Computed values

triclinic C$_{10}$H$_{18}$Cl$_{4}$CuN$_{4}$ (P$\bar{1}$)
functional: r2SCAN+rVV10
magnetic moment per atom: 0.03 μB per atom

TiTa2Te4 (C2/m)
functional: r²SCAN
magnetic moment per atom: 0.00 μB per atom